Calculated properties

| formula | symmetry | method | largest paramagnetic-state d-shell local moment at long times [Bohr magnetons] | instantaneous d-shell moment (maximum over sites) [Bohr magnetons] |
|---|---|---|---|---|
| FeCo$_{2}$Ge | P4/mmm | PBEsol+DMFT | 2.454 | 2.677 |